Relaxed structures from a DFT study of Ga on Si's site at the Si core of the basal 90° Shockley partial in SiC (P63mc)

They can include metastable forms and reference structures, such as a clean host or a free molecule. Learned potentials proposed many of the starting structures, and made any amorphous part.

The defect in the dipole's cell (C448GaSi447, charge -1), relaxed in r2SCAN:
896
Lattice="19.5304 -20.1947 -1.4829 17.7455 20.1947 1.5496 0 0 12.3107" pbc="T T T"
C 7.011 -2.979 -0.085
Si 5.333 -2.254 -0.105
C 19.107 -17.97 -0.037
Si 20.903 -17.346 -0.037
C 20.986 -15.451 -0.012
C 15.692 -15.424 -0.016
Si 17.463 -14.802 -0.01
Si 22.777 -14.827 -0.005
C 17.501 -12.908 0.012
C 22.816 -12.922 0.022
Si 15.736 -12.277 0.013
Si 21.042 -12.287 0.02
Si 26.389 -12.314 0.046
C 10.431 -10.411 0.025
C 15.737 -10.397 0.032
C 21.053 -10.392 0.04
Si 13.962 -9.78 0.032
Si 19.272 -9.76 0.041
Si 24.619 -9.747 0.05
C 8.648 -7.95 0.004
Si 10.42 -7.358 0.037
C 31.812 -5.316 0.027
Si 6.935 -4.853 -0.033
Si 28.178 -4.57 0.038
C 33.736 -2.811 -0.009
C 28.168 -2.601 0.003
Si 31.966 -2.147 -0.023
C 26.399 -10.397 0.052
C 13.942 -7.9 0.051
C 19.25 -7.864 0.061
C 24.616 -7.832 0.066
C 29.972 -7.825 0.053
Si 15.696 -7.259 0.061
Si 21.022 -7.23 0.067
Si 26.399 -7.176 0.068
C 10.412 -5.507 0.062
C 15.645 -5.375 0.086
C 20.967 -5.341 0.089
C 26.383 -5.258 0.083
Si 12.139 -4.819 0.085
Si 17.392 -4.727 0.092
Si 22.737 -4.692 0.097
C 12.084 -2.934 0.133
C 17.277 -2.835 0.117
C 22.619 -2.802 0.127
Si 15.482 -2.218 0.126
Si 20.795 -2.184 0.121
Si 26.217 -2.064 0.135
C 20.575 -0.302 0.14
Si 18.771 0.325 0.13
Si 10.321 -2.408 0.156
C 15.254 -0.333 0.154
Si 13.428 0.279 0.199
Si 24.026 0.376 0.198
C 25.83 -0.218 0.304
C 9.897 -0.574 0.452
C 8.31 -0.558 1.1
C 29.627 -0.195 1.307
C 4.437 -2.875 1.446
Si 7.89 -2.392 1.441
Si 2.713 -2.214 1.449
C 2.932 -0.318 1.409
Si 4.76 0.292 1.363
Si 31.41 0.388 1.425
C 4.94 2.183 1.428
Si 6.779 2.767 1.437
Si 18.247 -17.333 1.504
C 23.658 -15.472 1.53
C 18.331 -15.441 1.525
Si 14.832 -14.778 1.526
Si 20.111 -14.812 1.53
C 14.859 -12.894 1.549
Si 13.091 -12.274 1.549
Si 7.767 -7.351 1.537
C 7.78 -5.494 1.52
C 31 -2.759 1.53
Si 34.669 -2.184 1.524
Si 29.207 -2.046 1.501
C 34.882 -0.291 1.486
Si 36.684 0.333 1.498
C 31.592 2.275 1.495
Si 33.361 2.882 1.509
Si 28.161 3.009 1.534
C 6.821 4.676 1.494
C 28.177 4.866 1.538
Si 29.942 5.446 1.537
Si 10.429 10.44 1.544
C 15.799 12.31 1.53
C 21.098 12.286 1.533
Si 17.584 12.932 1.527
Si 22.871 12.886 1.534
Si 12.241 12.977 1.529
C 17.644 14.825 1.505
C 22.908 14.765 1.51
Si 14.098 15.487 1.502
Si 19.435 15.452 1.499
C 19.555 17.35 1.468
Si 17.811 17.996 1.468
C 20.153 -12.913 1.554
C 25.489 -12.946 1.577
Si 18.383 -12.283 1.555
Si 23.713 -12.295 1.567
C 13.089 -10.406 1.567
C 18.389 -10.394 1.575
C 23.725 -10.39 1.584
Si 11.313 -9.806 1.565
Si 16.613 -9.765 1.576
Si 21.942 -9.755 1.584
Si 27.291 -9.746 1.595
C 11.303 -7.943 1.577
C 16.588 -7.875 1.596
C 21.928 -7.852 1.603
C 27.296 -7.819 1.603
Si 13.054 -7.298 1.592
Si 18.352 -7.242 1.603
Si 23.707 -7.209 1.608
Si 29.079 -7.168 1.59
C 13.02 -5.424 1.62
C 18.295 -5.355 1.626
C 23.664 -5.313 1.629
C 29.092 -5.236 1.578
Si 9.542 -4.918 1.601
Si 14.753 -4.752 1.63
Si 20.054 -4.713 1.633
Si 30.923 -4.657 1.564
Si 25.445 -4.643 1.633
C 10.509 2.085 1.649
Si 12.304 2.769 1.648
Si 17.7 2.837 1.642
Si 22.979 2.867 1.637
C 12.236 4.673 1.605
C 17.612 4.727 1.612
C 22.92 4.76 1.609
Si 8.627 5.288 1.561
Si 14.021 5.332 1.604
Si 19.381 5.364 1.607
Si 24.667 5.441 1.584
C 8.636 7.219 1.555
C 13.991 7.24 1.579
C 19.338 7.259 1.583
C 24.636 7.318 1.586
C 29.956 7.319 1.558
Si 12.204 7.865 1.57
Si 17.559 7.879 1.578
Si 22.868 7.897 1.58
Si 28.181 7.924 1.56
C 12.206 9.779 1.551
C 17.549 9.772 1.557
C 22.853 9.772 1.562
Si 15.776 10.408 1.551
Si 21.088 10.398 1.555
Si 26.397 10.379 1.564
C 9.557 -3.087 1.666
C 14.652 -2.859 1.662
C 19.933 -2.821 1.657
C 25.349 -2.749 1.672
Si 12.868 -2.26 1.682
Si 18.127 -2.2 1.657
Si 23.484 -2.157 1.673
C 17.918 -0.315 1.671
C 23.211 -0.291 1.728
Si 16.107 0.31 1.683
Si 21.418 0.342 1.686
C 15.935 2.202 1.651
C 21.228 2.231 1.659
C 26.476 2.352 1.722
C 12.577 -0.377 1.764
Si 10.706 0.185 1.892
Si 26.625 0.535 1.9
Si 7.493 0.206 2.747
Si 28.836 0.541 2.818
C 5.62 -0.36 2.874
C 19.108 -17.97 3.04
Si 20.903 -17.346 3.04
Si 6.935 -4.853 3.044
C 7.011 -2.979 2.993
Si 5.333 -2.254 2.973
C 32.241 -0.263 2.977
Si 2.074 0.321 2.957
Si 34.037 0.35 3.02
C 7.685 2.105 2.967
C 2.243 2.213 2.98
C 34.211 2.24 3.046
C 29.029 2.388 3.048
Si 4.057 2.826 2.975
Si 30.774 2.939 3.046
Si 5.931 5.333 3.034
C 14.976 14.841 3.045
C 20.289 14.808 3.044
Si 22.07 15.422 3.04
Si 16.778 15.466 3.039
C 16.896 17.364 3.013
C 20.986 -15.451 3.065
C 15.693 -15.424 3.061
Si 17.464 -14.802 3.067
Si 22.777 -14.827 3.073
C 17.501 -12.908 3.09
C 22.816 -12.922 3.1
Si 15.736 -12.277 3.091
Si 21.042 -12.287 3.098
Si 26.389 -12.314 3.124
C 10.429 -10.415 3.1
C 15.737 -10.397 3.11
C 21.053 -10.392 3.118
C 26.399 -10.397 3.13
Si 13.963 -9.78 3.11
Si 19.272 -9.76 3.118
Si 24.619 -9.747 3.127
C 8.649 -7.949 3.083
C 13.942 -7.9 3.129
C 19.25 -7.864 3.139
C 24.616 -7.832 3.144
C 29.973 -7.825 3.13
Si 10.421 -7.357 3.115
Si 15.696 -7.259 3.138
Si 21.022 -7.231 3.145
Si 26.399 -7.176 3.145
C 10.412 -5.507 3.139
C 31.813 -5.317 3.105
Si 28.179 -4.572 3.116
C 33.737 -2.811 3.069
C 28.17 -2.603 3.083
Si 31.967 -2.148 3.054
Si 9.545 2.692 3.139
C 9.528 4.626 3.119
C 14.934 4.711 3.149
C 25.542 4.831 3.131
C 30.815 4.816 3.07
Si 11.32 5.297 3.133
Si 16.71 5.353 3.145
Si 22.033 5.378 3.14
Si 27.296 5.461 3.084
C 11.31 7.221 3.111
C 16.67 7.253 3.121
C 21.992 7.268 3.122
C 27.294 7.328 3.097
Si 9.531 7.866 3.095
Si 14.885 7.873 3.115
Si 20.22 7.882 3.118
Si 25.517 7.915 3.111
C 9.537 9.789 3.084
C 14.881 9.773 3.093
C 20.206 9.769 3.098
C 25.512 9.778 3.107
Si 13.104 10.418 3.087
Si 18.438 10.403 3.092
Si 23.738 10.386 3.097
C 13.126 12.329 3.07
C 18.457 12.3 3.069
C 23.739 12.261 3.078
Si 14.919 12.946 3.065
Si 20.234 12.918 3.067
C 15.644 -5.375 3.164
C 20.967 -5.341 3.167
C 26.383 -5.258 3.16
Si 12.139 -4.819 3.162
Si 17.392 -4.727 3.169
Si 22.737 -4.694 3.176
C 12.084 -2.934 3.211
C 17.277 -2.835 3.194
C 22.618 -2.805 3.207
Si 10.321 -2.407 3.234
Si 15.482 -2.218 3.204
Si 20.793 -2.186 3.2
Si 26.22 -2.076 3.216
C 15.254 -0.333 3.231
C 20.571 -0.305 3.22
Si 18.769 0.324 3.209
C 13.243 2.171 3.2
C 18.595 2.216 3.188
C 23.864 2.257 3.191
Si 15.018 2.818 3.185
Si 20.349 2.851 3.184
Si 25.578 2.96 3.178
C 20.272 4.739 3.153
Si 13.427 0.279 3.276
Si 24.045 0.369 3.273
C 25.835 -0.233 3.389
C 9.897 -0.573 3.53
C 8.309 -0.558 4.178
C 29.633 -0.2 4.389
Si 4.76 0.292 4.441
C 4.437 -2.875 4.524
Si 7.89 -2.392 4.519
Si 2.713 -2.214 4.527
C 2.932 -0.318 4.487
Si 31.416 0.386 4.505
C 4.939 2.184 4.506
Si 6.779 2.768 4.515
C 19.555 17.35 4.545
Si 17.811 17.996 4.546
C 18.009 19.892 4.519
Si 18.249 -17.333 4.582
C 23.658 -15.471 4.608
C 18.332 -15.441 4.603
Si 14.833 -14.778 4.604
Si 20.112 -14.812 4.608
C 14.858 -12.894 4.626
C 20.153 -12.913 4.632
Si 13.09 -12.274 4.627
Si 18.384 -12.283 4.632
Si 23.713 -12.295 4.645
C 13.089 -10.405 4.644
Si 11.313 -9.808 4.642
Si 7.767 -7.35 4.614
C 7.779 -5.493 4.598
Si 30.924 -4.659 4.641
C 31.002 -2.761 4.608
Si 34.67 -2.184 4.601
Si 29.21 -2.05 4.581
C 34.883 -0.291 4.565
Si 36.685 0.333 4.576
C 31.598 2.274 4.576
Si 33.366 2.881 4.588
Si 28.167 3.015 4.598
C 6.821 4.676 4.571
C 28.178 4.867 4.615
Si 8.627 5.288 4.639
Si 29.946 5.447 4.613
C 8.636 7.219 4.633
C 29.954 7.319 4.635
Si 12.204 7.865 4.648
Si 28.178 7.919 4.637
C 12.206 9.779 4.629
C 17.549 9.772 4.635
C 22.856 9.767 4.639
Si 10.429 10.44 4.622
Si 15.776 10.408 4.629
Si 21.089 10.396 4.633
Si 26.398 10.381 4.642
C 15.799 12.31 4.607
C 21.099 12.284 4.611
Si 17.584 12.932 4.604
Si 22.872 12.886 4.612
Si 12.241 12.976 4.606
C 17.644 14.825 4.582
C 22.908 14.764 4.588
Si 14.098 15.486 4.58
Si 19.435 15.452 4.577
C 25.489 -12.946 4.655
C 18.389 -10.394 4.653
C 23.725 -10.39 4.662
Si 16.614 -9.765 4.653
Si 21.942 -9.755 4.661
Si 27.291 -9.746 4.673
C 11.303 -7.944 4.654
C 16.588 -7.875 4.674
C 21.928 -7.852 4.68
C 27.296 -7.82 4.68
Si 13.054 -7.299 4.67
Si 18.352 -7.243 4.681
Si 23.706 -7.21 4.686
Si 29.079 -7.169 4.668
C 13.019 -5.424 4.697
C 18.294 -5.356 4.704
C 23.664 -5.314 4.707
C 29.093 -5.237 4.656
Si 9.542 -4.917 4.679
Si 14.752 -4.752 4.707
Si 20.053 -4.713 4.71
Si 25.444 -4.647 4.711
C 9.557 -3.086 4.744
C 14.651 -2.859 4.74
C 19.932 -2.822 4.735
Si 18.125 -2.201 4.735
Si 23.485 -2.156 4.749
C 17.917 -0.316 4.749
C 10.509 2.085 4.726
C 15.933 2.202 4.73
C 21.244 2.23 4.726
C 26.429 2.389 4.728
Si 12.303 2.769 4.725
Si 17.697 2.838 4.72
Si 22.988 2.874 4.72
C 12.236 4.673 4.682
C 17.612 4.727 4.69
C 22.919 4.761 4.687
Si 14.02 5.332 4.681
Si 19.379 5.365 4.685
Si 24.664 5.428 4.667
C 13.991 7.24 4.657
C 19.337 7.259 4.661
C 24.641 7.302 4.654
Si 17.558 7.88 4.656
Si 22.869 7.892 4.655
C 25.348 -2.753 4.751
Si 12.868 -2.26 4.76
C 12.576 -0.377 4.842
C 23.216 -0.281 4.802
Si 16.105 0.309 4.761
Si 21.418 0.339 4.762
Si 10.705 0.185 4.969
Si 26.622 0.544 4.96
Si 7.493 0.206 5.824
Si 28.835 0.548 5.884
C 5.62 -0.36 5.951
Si 2.074 0.321 6.035
C 7.685 2.105 6.045
C 19.108 -17.97 6.119
Si 20.903 -17.346 6.119
C 20.986 -15.451 6.143
C 15.693 -15.424 6.138
Si 17.464 -14.802 6.145
Si 6.935 -4.853 6.122
C 7.011 -2.979 6.07
C 33.738 -2.812 6.147
Si 5.333 -2.254 6.051
Si 31.968 -2.149 6.133
C 32.244 -0.264 6.057
Si 34.039 0.35 6.099
C 2.243 2.213 6.058
C 34.215 2.239 6.123
C 29.015 2.394 6.116
Si 4.057 2.826 6.053
Si 30.771 2.942 6.119
C 30.815 4.817 6.147
Si 5.931 5.333 6.112
C 13.126 12.329 6.148
C 18.457 12.3 6.147
Si 14.919 12.945 6.143
Si 20.234 12.918 6.145
C 14.976 14.841 6.122
C 20.289 14.808 6.121
Si 22.07 15.422 6.117
Si 16.778 15.466 6.117
C 16.896 17.363 6.091
Si 22.777 -14.827 6.151
C 17.501 -12.908 6.167
C 22.816 -12.922 6.178
Si 15.737 -12.276 6.168
Si 21.042 -12.287 6.176
Si 26.389 -12.314 6.201
C 10.429 -10.415 6.177
C 15.737 -10.396 6.187
C 21.053 -10.392 6.195
C 26.399 -10.397 6.208
Si 13.963 -9.78 6.187
Si 19.272 -9.76 6.196
Si 24.619 -9.748 6.205
C 8.649 -7.949 6.159
C 13.942 -7.9 6.206
C 19.25 -7.864 6.216
C 24.616 -7.833 6.221
C 29.973 -7.825 6.208
Si 10.421 -7.357 6.192
Si 15.696 -7.259 6.216
Si 21.022 -7.231 6.222
Si 26.399 -7.177 6.223
C 10.413 -5.507 6.216
C 15.644 -5.375 6.241
C 20.967 -5.341 6.245
C 26.384 -5.26 6.238
C 31.813 -5.317 6.183
Si 12.139 -4.819 6.24
Si 17.392 -4.727 6.247
Si 28.179 -4.574 6.193
C 28.17 -2.604 6.159
Si 9.544 2.692 6.217
C 9.528 4.626 6.196
C 14.933 4.711 6.227
C 20.273 4.738 6.229
C 25.543 4.833 6.211
Si 11.32 5.297 6.211
Si 16.709 5.354 6.223
Si 22.032 5.379 6.222
Si 27.299 5.463 6.165
C 11.31 7.221 6.189
C 16.669 7.253 6.198
C 21.994 7.268 6.199
C 27.295 7.327 6.175
Si 9.531 7.866 6.173
Si 14.884 7.873 6.192
Si 20.22 7.882 6.196
Si 25.518 7.91 6.188
C 9.537 9.788 6.161
C 14.881 9.773 6.171
C 20.206 9.768 6.175
C 25.511 9.774 6.182
Si 13.104 10.418 6.165
Si 18.438 10.403 6.169
Si 23.738 10.384 6.175
C 23.739 12.26 6.156
Si 22.737 -4.693 6.252
C 12.084 -2.933 6.288
C 17.276 -2.835 6.272
C 22.618 -2.802 6.283
Si 10.321 -2.407 6.312
Si 15.482 -2.219 6.281
Si 20.792 -2.186 6.277
Si 26.222 -2.074 6.29
C 15.253 -0.334 6.309
C 20.572 -0.304 6.296
Si 18.769 0.323 6.286
C 13.242 2.171 6.277
C 18.601 2.216 6.262
C 23.864 2.26 6.269
Si 15.017 2.818 6.262
Si 20.357 2.851 6.259
Si 25.571 2.969 6.251
Si 13.427 0.279 6.354
Si 24.048 0.37 6.353
C 25.844 -0.222 6.46
C 9.897 -0.573 6.607
C 8.309 -0.558 7.256
C 29.622 -0.195 7.46
Si 4.76 0.292 7.519
C 4.437 -2.875 7.602
Si 7.89 -2.392 7.596
Si 2.714 -2.214 7.604
C 2.932 -0.318 7.565
C 34.883 -0.291 7.643
Si 31.412 0.387 7.579
C 4.939 2.184 7.583
C 31.599 2.275 7.647
Si 6.779 2.768 7.593
C 6.821 4.676 7.649
C 19.555 17.35 7.623
Si 17.811 17.996 7.624
C 18.009 19.892 7.597
Si 18.247 -17.333 7.66
C 23.658 -15.472 7.686
C 18.331 -15.441 7.681
Si 14.834 -14.776 7.681
Si 20.111 -14.812 7.686
C 14.86 -12.892 7.703
C 20.153 -12.913 7.71
C 25.489 -12.946 7.733
Si 13.091 -12.273 7.705
Si 18.383 -12.283 7.71
Si 23.713 -12.295 7.723
C 13.089 -10.405 7.722
C 18.389 -10.394 7.73
C 23.725 -10.39 7.739
Si 11.313 -9.806 7.719
Si 16.613 -9.765 7.731
Si 21.942 -9.755 7.739
C 11.303 -7.943 7.73
Si 7.767 -7.351 7.692
Si 13.054 -7.298 7.747
Si 29.079 -7.169 7.746
C 7.78 -5.494 7.675
C 29.093 -5.237 7.733
Si 30.924 -4.658 7.719
C 31 -2.759 7.685
Si 34.67 -2.184 7.679
Si 29.207 -2.048 7.657
Si 36.685 0.334 7.654
Si 33.366 2.882 7.663
Si 28.168 3.019 7.676
C 28.179 4.87 7.693
Si 8.627 5.287 7.716
Si 29.947 5.449 7.692
C 8.636 7.219 7.711
C 13.991 7.24 7.734
C 19.337 7.259 7.738
C 24.642 7.302 7.73
C 29.955 7.321 7.712
Si 12.204 7.865 7.725
Si 17.558 7.88 7.734
Si 22.869 7.892 7.734
Si 28.178 7.919 7.717
C 12.206 9.778 7.706
C 17.549 9.772 7.712
C 22.856 9.767 7.717
Si 10.429 10.44 7.7
Si 15.776 10.408 7.706
Si 21.089 10.396 7.711
Si 26.398 10.381 7.719
C 15.799 12.31 7.685
C 21.099 12.284 7.688
Si 17.584 12.932 7.682
Si 22.872 12.886 7.689
Si 12.241 12.976 7.684
C 17.644 14.825 7.66
C 22.908 14.764 7.665
Si 14.099 15.486 7.658
Si 19.435 15.452 7.655
Si 27.291 -9.746 7.75
C 16.588 -7.875 7.752
C 21.927 -7.852 7.758
C 27.296 -7.82 7.758
Si 18.352 -7.243 7.758
Si 23.706 -7.21 7.763
C 13.019 -5.424 7.775
C 18.294 -5.356 7.782
C 23.664 -5.314 7.784
Si 9.543 -4.918 7.757
Si 14.753 -4.752 7.785
Si 20.053 -4.713 7.788
Si 25.444 -4.647 7.787
C 9.558 -3.087 7.822
C 14.651 -2.859 7.818
C 19.932 -2.822 7.812
C 25.348 -2.753 7.823
Si 12.868 -2.26 7.837
Si 18.125 -2.201 7.812
Si 23.485 -2.156 7.825
C 17.917 -0.317 7.826
Si 16.105 0.309 7.838
Si 21.418 0.339 7.839
C 10.509 2.085 7.804
C 15.933 2.202 7.805
C 21.245 2.23 7.802
C 26.431 2.391 7.778
Si 12.303 2.769 7.803
Si 17.697 2.837 7.795
Si 22.989 2.874 7.806
C 12.236 4.673 7.76
C 17.612 4.727 7.766
C 22.919 4.761 7.766
Si 14.02 5.332 7.759
Si 19.379 5.365 7.763
Si 24.665 5.428 7.752
C 12.576 -0.377 7.92
C 23.217 -0.281 7.876
Si 10.705 0.185 8.047
Si 26.621 0.548 8.045
Si 7.493 0.206 8.902
C 5.62 -0.36 9.029
Si 28.833 0.559 8.961
C 7.011 -2.979 9.148
Si 5.333 -2.254 9.128
C 32.239 -0.262 9.133
Si 2.074 0.321 9.112
C 7.685 2.105 9.123
C 2.244 2.213 9.136
Si 4.057 2.826 9.131
C 19.107 -17.97 9.196
Si 20.903 -17.346 9.196
C 20.986 -15.451 9.221
C 15.692 -15.424 9.217
Si 17.463 -14.802 9.223
Si 22.777 -14.827 9.228
C 17.501 -12.908 9.245
Si 15.736 -12.277 9.246
C 8.648 -7.949 9.237
Si 6.935 -4.853 9.199
C 33.737 -2.811 9.225
C 28.168 -2.604 9.235
Si 31.966 -2.147 9.21
Si 34.036 0.35 9.176
C 34.21 2.24 9.201
C 29.033 2.401 9.181
Si 30.778 2.946 9.191
C 30.818 4.82 9.224
Si 5.931 5.333 9.189
Si 27.298 5.463 9.247
C 9.537 9.788 9.239
C 14.881 9.773 9.249
Si 13.104 10.418 9.243
Si 18.438 10.403 9.247
C 13.126 12.329 9.226
C 18.457 12.3 9.225
C 23.739 12.261 9.233
Si 14.919 12.945 9.221
Si 20.234 12.919 9.223
C 14.976 14.841 9.2
C 20.289 14.808 9.199
Si 22.07 15.422 9.195
Si 16.778 15.466 9.195
C 16.896 17.363 9.168
C 22.816 -12.922 9.255
Si 21.042 -12.287 9.253
Si 26.389 -12.314 9.279
C 10.431 -10.41 9.253
C 15.737 -10.396 9.265
C 21.052 -10.392 9.273
C 26.399 -10.397 9.286
Si 13.962 -9.78 9.265
Si 19.272 -9.76 9.274
Si 24.619 -9.747 9.283
C 13.942 -7.9 9.284
C 19.25 -7.864 9.294
C 24.615 -7.832 9.299
C 29.972 -7.825 9.286
Si 10.42 -7.357 9.27
Si 15.696 -7.259 9.293
Si 21.022 -7.231 9.3
Si 26.399 -7.176 9.301
C 10.412 -5.507 9.294
C 15.644 -5.375 9.319
C 20.967 -5.341 9.322
C 26.383 -5.258 9.315
C 31.812 -5.316 9.261
Si 12.139 -4.819 9.318
Si 17.392 -4.727 9.325
Si 22.737 -4.694 9.329
Si 28.179 -4.572 9.271
C 17.277 -2.835 9.35
C 18.596 2.215 9.336
C 23.866 2.257 9.348
Si 9.545 2.692 9.295
Si 15.018 2.818 9.34
Si 20.35 2.851 9.333
Si 25.581 2.962 9.324
C 9.528 4.626 9.274
C 14.934 4.711 9.305
C 20.272 4.739 9.305
C 25.544 4.832 9.289
Si 11.32 5.297 9.289
Si 16.71 5.353 9.301
Si 22.033 5.378 9.304
C 11.31 7.221 9.266
C 16.67 7.253 9.276
C 21.992 7.268 9.275
C 27.294 7.329 9.254
Si 9.531 7.866 9.251
Si 14.885 7.873 9.27
Si 20.22 7.882 9.273
Si 25.517 7.916 9.264
C 20.206 9.769 9.253
C 25.512 9.779 9.257
Si 23.738 10.386 9.253
C 12.084 -2.934 9.366
C 22.618 -2.805 9.358
Si 10.321 -2.408 9.389
Si 15.482 -2.218 9.359
Si 20.793 -2.186 9.353
Si 26.218 -2.077 9.365
C 15.254 -0.333 9.387
C 20.572 -0.305 9.372
Si 13.427 0.279 9.432
Si 18.769 0.324 9.362
Si 24.048 0.367 9.432
C 13.243 2.171 9.355
C 25.838 -0.237 9.532
C 9.897 -0.574 9.685
C 8.309 -0.558 10.333
C 29.619 -0.191 10.537
C 2.933 -0.318 10.642
Si 4.76 0.292 10.596
Si 18.246 -17.333 10.737
C 4.437 -2.875 10.679
Si 7.89 -2.392 10.674
Si 2.714 -2.214 10.682
Si 29.204 -2.044 10.734
C 34.882 -0.291 10.72
Si 36.684 0.333 10.731
Si 31.407 0.39 10.657
C 4.94 2.183 10.661
C 31.591 2.277 10.728
Si 6.779 2.768 10.67
Si 33.361 2.882 10.743
Si 28.171 3.013 10.743
C 6.821 4.676 10.727
C 17.644 14.825 10.738
C 22.908 14.765 10.743
Si 14.098 15.487 10.736
Si 19.435 15.452 10.732
C 19.555 17.35 10.701
Si 17.811 17.996 10.701
C 18.009 19.892 10.675
C 23.658 -15.472 10.763
C 18.331 -15.441 10.758
Si 14.831 -14.778 10.759
Si 20.111 -14.812 10.764
C 14.859 -12.894 10.781
C 20.152 -12.913 10.787
C 25.489 -12.946 10.81
Si 13.09 -12.274 10.783
Si 18.383 -12.283 10.788
Si 23.713 -12.295 10.8
C 13.088 -10.406 10.8
C 18.389 -10.394 10.808
C 23.725 -10.39 10.817
Si 11.312 -9.807 10.798
Si 16.613 -9.765 10.809
Si 21.942 -9.755 10.817
Si 27.291 -9.746 10.828
C 11.303 -7.943 10.809
C 16.588 -7.875 10.829
C 21.928 -7.852 10.836
C 27.296 -7.819 10.836
Si 7.767 -7.351 10.77
Si 13.054 -7.298 10.825
Si 18.352 -7.242 10.836
Si 23.706 -7.209 10.841
Si 29.079 -7.168 10.824
C 7.78 -5.494 10.753
C 29.092 -5.236 10.811
Si 9.542 -4.918 10.834
Si 30.923 -4.656 10.797
C 30.998 -2.757 10.762
Si 34.669 -2.184 10.757
C 26.486 2.345 10.777
C 12.236 4.673 10.838
C 17.612 4.727 10.844
C 22.92 4.76 10.843
C 28.181 4.87 10.771
Si 8.627 5.288 10.794
Si 14.021 5.332 10.837
Si 19.381 5.364 10.841
Si 24.666 5.444 10.831
Si 29.945 5.449 10.77
C 8.636 7.219 10.788
C 13.991 7.24 10.812
C 19.338 7.259 10.816
C 24.636 7.319 10.798
C 29.957 7.321 10.789
Si 12.204 7.865 10.803
Si 17.559 7.879 10.812
Si 22.868 7.898 10.809
Si 28.181 7.924 10.794
C 12.206 9.779 10.784
C 17.549 9.772 10.79
C 22.853 9.772 10.794
Si 10.429 10.44 10.777
Si 15.776 10.408 10.784
Si 21.088 10.398 10.788
Si 26.397 10.38 10.798
C 15.799 12.31 10.763
C 21.098 12.286 10.766
Si 17.584 12.932 10.76
Si 22.871 12.887 10.767
Si 12.241 12.976 10.762
C 13.019 -5.424 10.853
C 18.295 -5.355 10.859
C 23.664 -5.313 10.862
Si 14.753 -4.752 10.863
Si 20.054 -4.713 10.866
Si 25.445 -4.644 10.866
C 9.558 -3.087 10.899
C 14.651 -2.859 10.895
C 19.933 -2.821 10.89
C 25.349 -2.751 10.904
Si 12.868 -2.26 10.915
Si 18.127 -2.2 10.89
Si 23.485 -2.158 10.901
C 17.918 -0.315 10.904
C 23.213 -0.292 10.949
Si 16.107 0.31 10.916
Si 21.419 0.342 10.914
C 10.509 2.085 10.882
C 15.935 2.202 10.884
C 21.23 2.231 10.868
Si 12.304 2.769 10.881
Si 17.7 2.837 10.873
Si 22.981 2.865 10.889
C 12.577 -0.377 10.998
Si 10.706 0.185 11.125
Si 26.62 0.546 11.116
Si 7.493 0.206 11.98
Si 28.823 0.548 12.047
C 5.621 -0.36 12.107
C 32.239 -0.261 12.209
Si 2.074 0.321 12.19
C 7.686 2.105 12.2
C 2.243 2.213 12.213
Si 4.057 2.826 12.208
C 16.896 17.364 12.246
Si 34.035 0.35 12.253
C 34.21 2.24 12.279
C 29.01 2.394 12.273
Si 30.763 2.942 12.276
C 30.814 4.817 12.303
Si 5.931 5.333 12.267
Si 27.293 5.477 12.321
C 11.31 7.221 12.344
C 27.308 7.344 12.331
Si 9.531 7.866 12.328
Si 14.885 7.873 12.348
Si 25.519 7.905 12.343
C 9.537 9.789 12.317
C 14.881 9.773 12.326
C 20.205 9.769 12.331
C 25.511 9.774 12.337
Si 13.104 10.418 12.32
Si 18.438 10.403 12.325
Si 23.738 10.385 12.33
C 13.126 12.329 12.303
C 18.456 12.3 12.302
C 23.739 12.261 12.311
Si 14.919 12.946 12.298
Si 20.233 12.919 12.3
C 14.976 14.842 12.278
C 20.289 14.809 12.276
Si 22.07 15.422 12.273
Si 16.778 15.466 12.273
C 13.243 2.171 12.433
C 18.599 2.216 12.417
C 23.763 2.211 12.425
Si 9.545 2.692 12.372
Si 15.019 2.818 12.417
Si 20.356 2.849 12.414
Ga 25.573 2.976 12.406
C 9.528 4.626 12.352
C 14.934 4.711 12.382
C 20.274 4.738 12.384
C 25.543 4.944 12.36
Si 11.32 5.297 12.367
Si 16.71 5.353 12.378
Si 22.035 5.379 12.377
C 16.67 7.253 12.354
C 21.995 7.27 12.354
Si 20.222 7.882 12.351
C 18.009 19.892 13.752
